Calculated properties

formula  space group  system  theory  remark  result
(001)-oriented polar orthorhombic HfO$_2$ (space group Pca2_1) between short-circuited (110)-oriented molybdenum electrodes  -  8 cation planes thick, bcc Mo strained to fit the film, abrupt single-domain model, polarization counted from cubic fluorite, with 1/2 O added for each outermost cation at its top interface, polarized toward the top interface  LDA on r²SCAN+rVV10 geometries  not checked against measurements; includes any change in the interface's reconstruction  uncorrected oxygen incorporation energy at the stoichiometric interface with respect to O$_2$ at 0 K -4.53 eV per O added
cubic aluminium arsenide (AlAs)  F$\bar{4}$3m  biaxial tension, ε$_{xx}$ = ε$_{yy}$, σ$_{zz}$ = 0, z ⊥ (100)  RPBE  -  true stress averaged over the two in-plane directions at ε$_{biax}$ = 12% 8.88 GPa; true stress averaged over the two in-plane directions at ε$_{biax}$ = 14% 9.83 GPa; true stress averaged over the two in-plane directions at ε$_{biax}$ = 16% 10.7 GPa; true stress averaged over the two in-plane directions at ε$_{biax}$ = 18% 11.4 GPa; true stress averaged over the two in-plane directions at ε$_{biax}$ = 20% 11.8 GPa; true stress averaged over the two in-plane directions at ε$_{biax}$ = 22% 11.6 GPa
amorphous In-Ga-Zn oxide (In:Ga:Zn = 4:2:3)  -  Ga atom (with a share of the trapped electrons; neighbours O at 1.89, 1.93 and 1.94 Å; nearest metal Zn at 2.68 Å; 1.66 Å from the defect) at an O vacancy holding one H (charge -1; as H on metal; the missing O was bonded to 1 In, 1 Ga and 2 Zn; nearest metals Ga at 1.7 Å, Zn at 1.9 Å, Zn at 1.9 Å, In at 2.6 Å and Ga at 3.2 Å)  r2SCAN  such values missed their lab check; a learned potential made the glass; metals trap two of the electrons, and in HSE06 such forms are almost never as stable as charge +1  ⁷¹Ga quadrupolar coupling constant C_Q -16.1 MHz; electric field gradient asymmetry parameter 0.61
zinc-blende GaP  F-43m  Cd on Ga's site next to a vacancy of P, charge +1, spin 1/2, about Cs symmetry, nucleus: Ga with 4 P at 2.36 to 2.39 Å, 3.68 Å from the atom with the most spin, mean of 2 alike, the lower in isotropic coupling's size of 2 such  HSE06  this charge is never the stable one  spin density integrated over the atom's Voronoi cell 0.006 electrons; integrated s spin density inside the atomic PAW sphere 0.001 electrons; local p-channel spin population (PAW-sphere projection) 0.004 electrons; d-projected spin magnetization within the atom's PAW sphere 0.002 electrons
beta-gallium sesquioxide  -  (Cl$_{\mathrm{O}}$–Ca$_{\mathrm{Ga}}$) defect complex, defect charge 0, 6-fold Ga site (Ga–O 1.94–2.07 Å) and 3-fold O site (O–Ga 1.84–1.94 Å)  r2SCAN  such values missed their lab check  initial-state O 1s BE shift vs. pristine bulk (one atom at 2.4 Å from the defect center, lower-valued of 2 distinct environments there) -0.52 eV; O 1s BE(defective) − BE(pristine), initial state only, single atom, higher-valued of 2 kinds of site at 2.4 Å from the defect centre -0.22 eV; initial-state O 1s BE shift vs. pristine bulk (one atom at 2.6 Å from the defect center, lower-valued of 2 distinct environments there) -0.88 eV; O 1s BE(defective) − BE(pristine), initial state only, single atom, higher-valued of 2 kinds of site at 2.6 Å from the defect centre -0.74 eV; initial-state chemical shift of the oxygen 1s binding energy for one atom 3.1 Å from the centre of the defect, referenced to the perfect lattice 0.41 eV; initial-state E$_B$(defective) − E$_B$(pristine) for O 1s, averaged over 2 atoms 3.2 Å from the defect center -0.04 eV
magnesium-doped Hf$_{0.5}$Zr$_{0.5}$O$_2$, monoclinic P21/c polymorph, 3.12% cation-site substitution, 1.56% of O sites vacant as compensation  -  epitaxially strained to the (001) plane of the polar phase at +1% biaxial strain, in its own lowest-energy orientation, single Zr$_{16}$Hf$_{15}$MgO$_{63}$ SQS  PBEsol  not checked against measurements  ΔE vs. polar Pca21 film -52.8 meV per formula unit
SiC  P63mc  6H polytype, in shear on (0001) along [2-1-10], other stresses relaxed  RPBE  not checked against measurements  engineering shear strain at peak shear stress 29.8 %
sellaite (magnesium difluoride)  -  Bi$_{\mathrm{Mg}}$  DD-RSH-CAM  -  minimum Bi–F interatomic distance in charge state +3 1.93 Å; Δr(Bi) from the lattice site, q = +3 0.01 Å; minimum Bi–F interatomic distance in charge state +2 2.06 Å; Δr(Bi) from the lattice site, q = +2 0.03 Å; minimum Bi–F interatomic distance in charge state +1 2.20 Å; Δr(Bi) from the lattice site, q = +1 0.15 Å
gas-phase ion-pair formation e⁻ + SbMe2(NEt2) → SbMe(NEt2)⁺ + CH3⁻ + e⁻  -  -  CCSD(T)//ωB97X-D3(BJ)  not checked against measurements  thermochemical threshold at 0 K 8.56 eV
amorphous Ga-Zn-O with Ga:Zn = 1:2  -  Zn atom (bonded to 3 O and 1 H; to 4 O without the defect; 1.95 Å from the defect) at an O vacancy holding two H (charge +2; as one H on metal and a hydroxyl; the missing O was bonded to 1 Ga and 3 Zn; nearest metals Ga at 1.7 Å, Zn at 2.1 Å, Zn at 2.3 Å, Zn at 2.9 Å and Ga at 3.4 Å)  HSE06 on r²SCAN geometries  such values missed their lab check; a learned potential made the glass  ⁶⁷Zn quadrupole coupling constant (C_Q) 39.1 MHz
gas-phase reaction SiH2(NEt2)2 + HF → SiH2F(NEt2) + HNEt2  -  -  ωB97M(2)//PBE0-D3(BJ)  not checked against measurements; the reactants first form a complex; the barrier from the reactants' complex may be much higher  single-step enthalpy barrier at 298 K from separated reactants -0.7 kJ/mol
amorphous In-Zn oxide (In:Zn = 1:2)  -  Zn atom (bonded to 4 O; 2.77 Å from the defect) at an O vacancy holding one H (charge -1; as H on metal; the missing O was bonded to 4 Zn; nearest metals Zn at 1.6 Å, Zn at 1.6 Å, Zn at 1.8 Å, Zn at 2.1 Å and Zn at 3.3 Å)  LAK on r²SCAN geometries  such values missed their lab check; a learned potential made the glass; it may ionize in a larger cell; metals trap two of the electrons, and in HSE06 such forms are almost never as stable as charge +1  ⁶⁷Zn quadrupole coupling constant (C_Q) 16.0 MHz
amorphous In-Zn-O with In:Zn = 2:1  -  O atom (bonded to 2 In and 2 Zn; 2.91 Å from the defect) at an O vacancy (charge +2; the missing O was bonded to 3 In and 1 Zn; nearest metals In at 2.0 Å, Zn at 2.4 Å, In at 2.5 Å, In at 2.6 Å and Zn at 3.2 Å)  HSE06 on r²SCAN geometries  such values missed their lab check; a learned potential made the glass; the sign means little, as η is near 1  electric quadrupole coupling constant C_Q of the O-17 nucleus 2.01 MHz
germanium (Ge)  -  (Va$_{\mathrm{Ge}}$–In$_{\mathrm{Ge}}$) defect complex, total spin moment of 1 μB in the 0 charge state and 0 μB in the -1 charge state  HSE06  it has rearranged away from the named sites; a lower electronic state was found; the spin is unsure; depends on the cell's size; such barriers missed their lab check, and real ones can be far lower  Marcus hole-capture barrier, q = -1 0.13 eV
antipolar orthorhombic (Pbca) HfO2 with Gd on 6.25% of the cation sites and F on 3.12% of the anion sites  -  stress-free, one quasi-random Hf30Gd2O62F2 cell  r²SCAN+rVV10  -  F effective coordination number 3.0; average bond length of F 2.205 Å
fluorinated anatase TiO2(101), with 10.3 F per nm²  -  top Ti atom (originally bonded to 4 O and 2 F) carrying 1 I (the surface has 1 F fewer), 1.16 nm² cell  r²SCAN+rVV10  -  net Bader charge on the Ti atom 2.23 e; displacement of the Ti atom away from the surface 0.02 Å; length of the shortest bond between Ti and a surface atom 1.93 Å; number of remaining Ti–surface bonds 5
polar Pca2₁ phase of HfO$_2$ with 6.25 cat.% Sr and compensating vacancies on 3.12% of O sites  -  (001) film, -2% biaxial strain, Hf$_{30}$Sr$_2$O$_{62}$ SQS cell, homogeneous polarization switching via Pbcm with O crossing the cation planes  r2SCAN  not checked against measurements  polarisation switching barrier 136.7 meV per formula unit; ΔE(reversed − initial), same dopant site occupancy 0.0 meV per formula unit; ½ΔP on switching, c-axis component 62.7 μC/cm²
one selenium atom on free-standing monolayer hexagonal BN with a 21.8° tilt boundary made of pentagons and heptagons, with B–B bonds  -  relaxed defect asymmetric between its two sides, one designated the upper  r²SCAN+rVV10  r2SCAN+rVV10 missed the one such barrier measured; bonds of the sheet break open; the atom probably desorbs more easily than it passes  barrier to pass through the sheet from where it lands, from above 5.59 eV; ΔE‡ for passage from below, landing-site reference 4.68 eV
fluorinated wurtzite ZnO(10-10), with 11.9 F per nm²  -  surface Zn atom (bonded to 2 F and O, and to C of the adsorbate; 1.2 Å below the adsorbate-free surface's top heavy atom) beside reacted AlMe2Cl (split into C2H6Al (on F, O and Zn) and Cl (on Zn)), coverage 0.75 per nm²  PBEsol ΔSCF on r²SCAN+rVV10 geometries  its lab check passed, but had no case like this; the surface is metastable, as it has a lower form; its calibration, in a metal, may not carry over; other products may be lower  Zn 2p3/2 binding energy (referenced to the vacuum level of the adsorbate-free surface, calibrated to one measured line) 1028.03 eV
bare hexagonal La2O3(0001)  -  N atom (bonded to 2 C and Hf, and to La of the surface; one of 3 alike) of intact adsorbed Hf(NMe2)4, coverage 0.83 per nm²  r²SCAN on r²SCAN+rVV10 geometries  -  initial-state Bader charge of N (no core hole) -1.29 e; spread of initial-state N 1s binding-energy shifts over like sites (maximum minus minimum) 0.15 eV
cubic iridium (Ir)  Fm$\bar{3}$m  isolated 5.01 nm thick (100) slab, 26-layer slab at 300 K, current in the [001] direction  r2SCAN  not checked against measurements  conductance per unit width in the ballistic limit (Fermi energy shifted by -0.2 eV) 107 G₀/nm; conductance per unit width in the ballistic limit (Fermi energy shifted by -0.1 eV) 108 G₀/nm; conductance per unit width in the ballistic limit (Fermi energy shifted by +0.1 eV) 112 G₀/nm; conductance per unit width in the ballistic limit (Fermi energy shifted by +0.2 eV) 115 G₀/nm
cubic trimolybdenum silicide (Mo$_3$Si)  Pm$\bar{3}$n  solute Ir atoms, rich limits from the elemental reference phases or the onset of spontaneous vacancy formation, neglecting secondary compound phases  PBEsol on r²SCAN geometries  the same calculation in r2SCAN missed its lab check; this route is in doubt  equilibrium activation energy for diffusion by the Mo vacancy mechanism, relative to its most stable site (Mo-rich limit) 5.61 eV; equilibrium activation energy Q for diffusion via Mo vacancies in the Si-rich limit, measured from its lowest-energy site 3.98 eV
product complex of the gas-phase ligand exchange Zr(N(CH3)2)4 + SiH2Cl2 → Zr(N(CH3)2)3Cl + SiH2ClN(CH3)2  -  spin singlet  PW6B95-D3(BJ)//ωB97X-D3(BJ)  not checked against measurements  relative enthalpy ΔH at 298 K (isolated reactants taken as zero) -145.8 kJ/mol
PtSSe (S-Pt-Se from the bottom) on GaS bilayer with the GaS layer on AbbA and the PtSSe layer on AcB sites  -  stacking sequence read from the bottom up, capital letters denote anions, lattice-matched by strain  optB86b-vdW  not checked against measurements; sensitive to the choice of valence shells  sliding energy relative to the AbbA BaC registry 75.14 meV per unit cell; vertical separation between the closest atomic planes of neighboring layers 3.660 Å
tetragonal TiTaN$_2$  I4$_1$/amd  vacancy-mediated migration of cadmium, ordered compound, not a random alloy, X_N–V_N pair (X = migrating atom)  optB86b-vdW on r²SCAN geometries  not checked against measurements; activation energies built on it missed their lab check  diffusion barrier along [010] 2.64 eV; upper limit on the migration energy for diffusion in all three dimensions 2.71 eV; E$_{saddle}$,max (solute hops) − E$_{min}$ (solute–vacancy pair) 1.73 eV
the first intermediate in the aqueous cleavage of the Ge-Si bond of Ge(OH)2-Si on an edge of a ten-atom cage cut from silicon and capped with H, as on a (100) face, with Si elsewhere (a cluster model of SiGe) by HF2⁻  -  3 further explicit waters, etchant at 1 mol/L, associative path; at this point: adduct  ωB97M-V/SMD//B3LYP-D4  -  WBI of the Ge–Si bond to the leaving group 0.92; IAO net charge q(Ge) of the central atom 0.93 e; net atomic charge of the leaving Si from IAO population analysis 0.04 e; WBI of the newly formed Ge–F bond 0.29
cassiterite (tin(IV) oxide)  -  Au$_{\mathrm{i}}$, in the lowest-lying minimum on its diffusion path  r2SCAN  not checked against measurements  relaxation volume of the defect with charge +1, electron chemical potential at the VBM 17.5 Å3; defect relaxation volume in charge state +1 at E$_F$ = E$_{CBM}$ 26.1 Å3
O interstitial near the amorphous HfO$_2$/amorphous InGaZnO$_4$ interface  -  3.8 Å into the amorphous HfO2 from interface 1, bonded to 3 Hf at charge +2, bonded to 1 Ga + 2 Hf + 1 In at charge -2, Fermi level at the VBM of amorphous InGaZnO4, against O2 molecules  HISS  one site in one model; its depth differs with its charge; not checked against measurements  ΔE$_f$, charge state -2 5.70 eV
the reaction MoO2Br2* → MoOBr2* + O* on Si-terminated tetragonal MoSi2(112) precovered with 12.1 O per nm²  -  1.24 nm² cell  harmonic transition-state theory on rev-vdW-DF2  this method missed its lab check on clean surfaces' barriers; the surface itself rearranges; the layer rearranges into a higher form than its reference, and a lower one may exist; it may split as it lands; the layer has a lower arrangement that the search missed; may include a further rebuilding of the surface; only an estimate, as no saddle converged; may be too fast, as any rise to the separated fragments isn't counted  log10 of the forward rate constant in s⁻¹ at 200 °C 2.9; log10 of the forward rate constant in s⁻¹ at 300 °C 4.5; log10 of the forward rate constant in s⁻¹ at 400 °C 5.6
NH$_3$ on the (001) face of Al/Cu-terminated η2-CuAl in the b < c < a setting  -  -  detailed balance with unit sticking on rev-vdW-DF2  this method missed its lab check on binding energies  log10 k$_{des}$(200 °C) in s⁻¹ 4.6; log10 k$_{des}$(300 °C) in s⁻¹ 6.4; log10 k$_{des}$(400 °C) in s⁻¹ 7.7
hydroxylated bixbyite In$_2$O$_3$(111) with 3.4×10¹⁴ cm⁻² bridging OH groups  -  reaction O-SnI3* + H2O → O-SnI2(OH)* + HI (co-reactant's ligand exchange; following O-H* + SnI4 → O-SnI3* + HI; the grafted Sn is bonded to one O and one OH of the surface), surface supercell of 1.78 nm²  rev-vdW-DF2//r²SCAN+rVV10  not checked against measurements  binding energy before reaction (negative if bound) -0.93 eV; energy of reaction between isolated reactants and isolated products 0.75 eV; E(adsorbed products) − E(separated reactants), before desorption 0.35 eV; product desorption energy 0.40 eV
the aqueous cleavage of the Si-Br bond of Si(SiH3)3-Br (a cluster model of silicon after a halogen's etch) by acid hydrolysis with H3O⁺  -  1 further explicit water, etchant at 1 mol/L, associative path  LC-ωPBE-D3(BJ)/SMD//B3LYP-D4  this method missed its lab check; rough, as its top isn't a saddle; with so few waters the barrier may be far off  effective activation Gibbs energy at 25 °C (maximum rise above the lowest preceding minimum, reactants included) 122.0 kJ/mol; lg(k/s⁻¹) per bond from Eyring theory at 25 °C and c(etchant) = 1 mol/L -8.6